ZrTi2Ga4 (I4/mmm) by r2SCAN + Boltzmann transport with electron-phonon scattering (remark: this method missed its lab check on Hall coefficients for a constant mean free path; so anisotropic that a polycrystal's value can lie far from the mean) -> low-field ordinary Hall constant at 295 K for a field applied along the a direction (positive if hole-like) 3.38 ×10⁻¹⁰ m³/C, low-field ordinary Hall coeff. (295 K, B ∥ c, n-type negative) 5.75 ×10⁻¹⁰ m³/C, low-field ordinary Hall constant at 295 K, averaged over field directions (positive if hole-like) 4.17 ×10⁻¹⁰ m³/C, Hall mobility μ$_{H}$ limited by electron-phonon scattering (T = 295 K, from orientationally averaged quantities) 12 cm2/V·s
La3Te4 (I-43d), r2SCAN structure by r2SCAN + Boltzmann transport with a constant mean free path (remark: this method missed its lab check; without dispersion, so weakly bound layers or chains may lie too far apart) -> low-field ordinary Hall constant at 295 K (positive if hole-like) -13.4 ×10⁻¹⁰ m³/C
rocksalt yttrium bismuthide, after r2SCAN structural relaxation by LAK + Boltzmann transport with a constant relaxation time (remark: the same calculation in r2SCAN missed its lab check on Hall coefficients for a constant mean free path; without dispersion, so weakly bound layers or chains may lie too far apart; the mean Hall coefficient's sign depends on the scattering that is assumed) -> low-field ordinary Hall constant at 295 K (positive if hole-like) 11.8 ×10⁻¹⁰ m³/C
orthorhombic B$_{2}$Li$_{2}$Rh$_{3}$ (#55), r2SCAN-optimized geometry with lattice parameters c < a < b by LAK + Boltzmann transport with a constant relaxation time (remark: the same calculation in r2SCAN missed its lab check on Hall coefficients for a constant mean free path; the mean Hall coefficient's sign depends on the scattering that is assumed) -> low-field ordinary Hall constant at 295 K for a field applied along the a direction (positive if hole-like) 6.05 ×10⁻¹⁰ m³/C, ordinary Hall coefficient R$_{0}$ at 295 K in a weak field parallel to b (negative for electron-like carriers) 4.10 ×10⁻¹⁰ m³/C, low-field ordinary Hall coeff. (295 K, B ∥ c, n-type negative) -10.3 ×10⁻¹⁰ m³/C, low-field ordinary Hall constant at 295 K, averaged over field directions (positive if hole-like) -0.038 ×10⁻¹⁰ m³/C